Crystal  Space group  Case  Theory  Volume [Å³/atom]
orthorhombic CdHg$_3$STe$_3$  Amm2, No. 38  -  HSE06  32.8
stannite Cu2ZnGeS4  I-42m  +1.6% uniaxial strain along [001]  HSE06  19.0